First-principles data

- Cd3S2Te (space group C2/m), +2.25% shear strain between [010] and [100]: DFT-PBE theoretical E_g 0.00 eV
- Al4As3Sb (space group Cm): DFT-PBEsol theoretical E_g 1.05 eV
- B2 RuTi (space group Pm-3m), +3% uniaxial strain along [001]: DFT (LDA) theoretical E_g 0.00 eV; vs expt.: unstrained RuTi (B2, Pm-3m): band gap 0 eV (a metal, no gap)
- ZrSSe (space group P3m1): HSEsol theoretical E_g 1.05 eV; vs expt.: ZrSSe (P-3m1): band gap 1.46 eV (single crystal, n-type, approximate)
- Ta2La3N3O4 (space group I-4m2): DFT-PBEsol theoretical E_g 0.00 eV
- W3Al5 (space group Pmmm): DFT-PBEsol theoretical E_g 0.00 eV
- Sn2Na6S7 (space group C2/c), -1.5% biaxial strain in the (100) plane: rev-vdW-DF2 (remark: doubtful: the k-points may have missed a band edge, or a crossing of bands) theoretical E_g 1.96 eV
- boron nitride (space group Fmm2), -3% uniaxial strain along [001], other dimensions held: GW (G0W0 from PBEsol) theoretical E_g 5.22 eV; vs expt.: unstrained BN (phase not stated): band gap 6.4 eV (300 K, indirect)
- AlInSc2N4 (space group C2/m), +0.8% uniaxial strain along [100]: LAK theoretical E_g 2.25 eV
- Sc2Ge2Te5 (space group P-3m1), +2.4% biaxial strain in the (0001) plane: HSE03 theoretical E_g 0.92 eV
- HfPtS4 (space group P2/m), -1.2% biaxial strain in the (100) plane: PBE0@PBE theoretical E_g 1.86 eV
- AlGa2As3 (space group P3m1), +2.4% biaxial strain in the (0001) plane: PW91 theoretical E_g 0.41 eV